DFT results

Crystal	System	Method	Remark	Result
loss of one H atom from adsorbed CH3CH2I to the Ru(0001) surface, leaving CH2CH2I* and H*, at a C2H5 precoverage of 4.9 per nm²	lateral cell area: 1.02 nm²	RPBE//rev-vdW-DF2	an adsorbed state may be short-lived; the layer has a lower arrangement that the search missed; the barrier may be too high, as the path starts above the reactants' lowest state; the search may have missed a lower arrangement of the layer	reverse activation barrier from the separately adsorbed products 0.48 eV
reaction SiH3CH3* → CH3* + SiH3* on Si-terminated IrSi(011) (axes b < a < c) precovered with 8.9 CH3 per nm²	lateral cell area: 1.57 nm²	RPBE//rev-vdW-DF2	the layer has a lower arrangement that the search missed; the barrier may be too high, as the path starts above the reactants' lowest state; counts from the reactant's rearranged layer; the top may be too high, as its layer is in a higher form than the reactant's; the barrier may be too low, as DFT didn't follow the whole path	reverse activation barrier from the separately adsorbed products 1.92 eV; energy of the transition state relative to the gas-phase reactant 3.71 eV
elementary step CoCl2* → CoCl* + Cl* on CoAl(110) (Al/Co termination, Co precoverage 17.6 nm⁻²)	lateral cell area: 0.91 nm²	optB88-vdW//rev-vdW-DF2	the same calculation in rev-vdW-DF2 missed its lab check on clean surfaces' barriers; an adsorbed state may be short-lived; the barrier may be too high, as the path starts above the reactants' lowest state	reverse activation barrier from the separately adsorbed products 0.55 eV
adsorbed SiHCl3 → adsorbed SiHCl2 + adsorbed Cl on Ni/Si-terminated NiSi(111) bearing 1.9 acac ligands per nm²	1.54 nm² cell, acac: acetylacetonate	RPBE//rev-vdW-DF2	the path may rise further; only an estimate, as no saddle converged	reverse activation barrier from the separately adsorbed products 1.77 eV; energy of the transition state relative to the gas-phase reactant 1.25 eV
surface step AlH(CH3)2(ads) → AlH(CH3)(ads) + CH3(ads) on Al-terminated θ-CuAl2(001) with a preadsorbed hfac coverage of 2.2 nm⁻²	1.83 nm² cell, hfac: hexafluoroacetylacetonate	r²SCAN+rVV10//rev-vdW-DF2	the same calculation in rev-vdW-DF2 missed its lab check on clean surfaces' barriers; the layer rearranges into a lower form than its reference; the surface itself rearranges; counts from the reactant's rearranged layer; the search may have missed a lower arrangement of the layer	reverse activation barrier from the separately adsorbed products 0.40 eV
the reaction SiHCl3* → SiHCl2* + Cl* on Si-terminated CoSi2(111) precovered with 1.8 PF3 per nm²	1.12 nm² cell	RPBE//rev-vdW-DF2	-	reverse activation barrier from the separately adsorbed products 1.77 eV; energy of the transition state relative to the gas-phase reactant 1.73 eV; energy of the transition state less that on the clean surface, both relative to the gas 0.19 eV
reaction N2* → 2 N* on Si-terminated tetragonal WSi2(112) precovered with 14.5 Si per nm²	lateral cell area: 1.24 nm²	optB88-vdW//rev-vdW-DF2	the same calculation in rev-vdW-DF2 missed its lab check on clean surfaces' barriers; the barrier may be far too high, as the path may not begin at the reactant's lowest pose; the search may have missed a lower arrangement of the layer	reverse activation barrier from the separately adsorbed products 4.05 eV; energy of the transition state relative to the gas-phase reactant 0.57 eV; energy of the transition state less that on the clean surface, both relative to the gas -0.32 eV
reaction H2* + Cl* → HCl* + H* on Al-terminated Al3Ta(110) precovered with 8.6 Cl per nm²	lateral cell area: 1.4 nm²	RPBE//rev-vdW-DF2	the surface itself rearranges; the layer rearranges into a lower form than its reference; the layer has a lower arrangement that the search missed; may include a further rebuilding of the surface	reverse activation barrier from the separately adsorbed products 2.09 eV
the reaction SiH4* → SiH3* + H* on Ru/Si-terminated CsCl-type RuSi(110) precovered with 8.2 Cl per nm²	0.97 nm² cell	RPBE//rev-vdW-DF2	the surface itself rearranges; the layer rearranges into a lower form than its reference; the layer has a lower arrangement that the search missed; the layer rearranges into a higher form than its reference, and a lower one may exist; the search may have missed a lower arrangement of the layer	reverse activation barrier from the separately adsorbed products 0.27 eV
N(CH3)2* → CH3NCH2* + H* on Si-terminated NbSi2(10-12) with 13.7 Si/nm² preadsorbed	lateral cell area: 1.53 nm²	RPBE//rev-vdW-DF2	the surface itself rearranges; the layer rearranges into a lower form than its reference; the layer has a lower arrangement that the search missed	reverse activation barrier from the separately adsorbed products 1.00 eV
BH3(ads) → BH2(ads) + H(ads) on acetylacetonate-covered Rh(211) (1.7 ligands/nm²)	1.78 nm² cell, acac: acetylacetonate	rev-vdW-DF2	this method missed its lab check on clean surfaces' barriers; an adsorbed state may be short-lived	reverse activation barrier from the separately adsorbed products 0.48 eV
reaction SiH4* → SiH3* + H* on Si-terminated PtSi(011) (axes b < a < c) precovered with 3.8 CH2CHCH2 per nm²	lateral cell area: 1.58 nm²	RPBE//rev-vdW-DF2	the barrier may be too low, as DFT didn't follow the whole path	reverse activation barrier from the separately adsorbed products 1.82 eV; energy of the transition state relative to the gas-phase reactant 1.28 eV
the reaction C6H6* → cyclo[CCHCHCHCHCH]* + H* on Si-terminated Mo3Si(110) precovered with 17.7 Si per nm²	1.35 nm² cell	RPBE//rev-vdW-DF2	the surface itself rearranges; the layer rearranges into a lower form than its reference; the search may have missed a lower arrangement of the layer	reverse activation barrier from the separately adsorbed products 1.28 eV
reaction Al(CH3)3* → Al(CH3)2* + CH3* on Al-terminated γ-TiAl(110) precovered with 8.8 Cl per nm²	lateral cell area: 1.37 nm²	optB88-vdW//rev-vdW-DF2	the same calculation in rev-vdW-DF2 missed its lab check on clean surfaces' barriers; the surface itself rearranges; the layer rearranges into a lower form than its reference; the layer has a lower arrangement that the search missed; counts from the reactant's rearranged layer; the search may have missed a lower arrangement of the layer; may include a further rebuilding of the surface; the layer is metastable	reverse activation barrier from the separately adsorbed products 1.07 eV
the reaction Al(CH3)3* → Al(CH3)2* + CH3* on Al-terminated RuAl(100) precovered with 2.5 acac per nm²	1.61 nm² cell, acac: acetylacetonate	r²SCAN+rVV10//rev-vdW-DF2	the same calculation in rev-vdW-DF2 missed its lab check on clean surfaces' barriers	reverse activation barrier from the separately adsorbed products 1.28 eV
reaction Si2H6* → 2 SiH3* on Ir(111) precovered with 2.5 Me-amd per nm²	1.61 nm² cell, Me-amd: N,N'-dimethylacetamidinate	RPBE//rev-vdW-DF2	a bond is so stretched that an adsorbate may be little more than its pieces; the path may rise further; only an estimate, as no saddle converged	reverse activation barrier from the separately adsorbed products 4.32 eV
the reaction Si2H6* → 2 SiH3* on Si-terminated tetragonal MoSi2(112) precovered with 1.8 C6H6 per nm²	1.65 nm² cell	rev-vdW-DF2	this method missed its lab check on clean surfaces' barriers; an adsorbed state may be short-lived	reverse activation barrier from the separately adsorbed products 1.77 eV
CCO(ads) → C2(ads) + O(ads) on Mo(321) at an O precoverage of 18.9 nm⁻²	lateral cell area: 1.11 nm²	optB88-vdW//rev-vdW-DF2	the same calculation in rev-vdW-DF2 missed its lab check on clean surfaces' barriers; the surface itself rearranges; the layer rearranges into a higher form than its reference, and a lower one may exist; an adsorbed state may be short-lived; the layer has a lower arrangement that the search missed; the barrier may be too high, as the path starts above the reactants' lowest state; counts from the reactant's rearranged layer; the top may be too high, as its layer is in a higher form than the reactant's; may include a further rebuilding of the surface	reverse activation barrier from the separately adsorbed products 2.67 eV
the reaction SiHCl3* → SiHCl2* + Cl* on Ni-terminated δ-Ni2Si(100) (axes b < a < c) precovered with 13.4 Si per nm²	1.05 nm² cell	optB88-vdW//rev-vdW-DF2	the same calculation in rev-vdW-DF2 missed its lab check on clean surfaces' barriers; the surface itself rearranges	reverse activation barrier from the separately adsorbed products 1.84 eV
reaction TaBr* → Ta* + Br* on Si-terminated TaSi2(10-12) precovered with 3.9 Cl per nm²	lateral cell area: 1.53 nm²	r²SCAN+rVV10//rev-vdW-DF2	the same calculation in rev-vdW-DF2 missed its lab check on clean surfaces' barriers; an adsorbed state may be short-lived; only an estimate, as no saddle converged	reverse activation barrier from the separately adsorbed products 0.65 eV
the reaction CoCl2* → CoCl* + Cl* on Co/Si-terminated CoSi(100) precovered with 13.7 Si per nm²	1.17 nm² cell	r²SCAN+rVV10//rev-vdW-DF2	the same calculation in rev-vdW-DF2 missed its lab check on clean surfaces' barriers; the surface itself rearranges; the layer rearranges into a higher form than its reference, and a lower one may exist; the saddle has no imaginary mode on a rigid slab; the slab's lower magnetic state isn't used	reverse activation barrier from the separately adsorbed products 0.96 eV
reaction H2* → 2 H* on Al/Ir-terminated IrAl(110) precovered with 4.9 I per nm²	lateral cell area: 1.02 nm²	optB88-vdW//rev-vdW-DF2	the same calculation in rev-vdW-DF2 missed its lab check on clean surfaces' barriers	reverse activation barrier from the separately adsorbed products 1.72 eV; energy of the transition state relative to the gas-phase reactant 1.07 eV
splitting of surface-bound NiCl2 into surface-bound NiCl and Cl on the Al/Ni-terminated (110) face of NiAl already carrying 5.3 C2H5 adsorbates per square nanometer	lateral cell area: 0.94 nm²	optB88-vdW//rev-vdW-DF2	the same calculation in rev-vdW-DF2 missed its lab check on clean surfaces' barriers; an adsorbed state may be short-lived; the layer rearranges into a lower form than its reference; the layer has a lower arrangement that the search missed; the saddle has no imaginary mode on a rigid slab; counts from the reactant's rearranged layer; the top may be too high, as its layer is in a higher form than the reactant's	reverse activation barrier from the separately adsorbed products 1.14 eV
reaction Al(CH3)* → Al* + CH3* on Al/Rh-terminated RhAl(110) precovered with 5.9 Al(CH3) per nm²	lateral cell area: 1.01 nm²	optB88-vdW//rev-vdW-DF2	the same calculation in rev-vdW-DF2 missed its lab check on clean surfaces' barriers; the layer rearranges into a higher form than its reference, and a lower one may exist; the barrier may be too high, as the path starts above the reactants' lowest state; the saddle has no imaginary mode on a rigid slab	reverse activation barrier from the separately adsorbed products 0.16 eV
hydrogen loss from adsorbed SiH2I2 (SiH2I2* → SiHI2* + H*) on the Si-terminated C54-TiSi2(111) slab carrying 3.7 preadsorbed N(CH3)2/nm²	lateral cell area: 1.36 nm²	r²SCAN+rVV10//rev-vdW-DF2	the same calculation in rev-vdW-DF2 missed its lab check on clean surfaces' barriers; the layer rearranges into a higher form than its reference, and a lower one may exist	reverse activation barrier from the separately adsorbed products 1.57 eV